Calculations on an O atom (bonded to 2 Ga and 1 Zn; 2.74 Å from the defect) at interstitial H (charge -1; as a hydroxyl; nearest metals Ga at 2.3 Å, In at 2.6 Å, Zn at 3.0 Å, Ga at 3.1 Å and In at 3.1 Å) in InGaZnO4 in a low-density amorphous state at 4.75 g/cm³ with LAK on r²SCAN geometries (remark: such values missed their lab check; a learned potential made the glass; metals trap two of the electrons, and in HSE06 such forms are almost never as stable as charge +1) yield a quadrupole coupling C_Q of ¹⁷O of 4.69 MHz.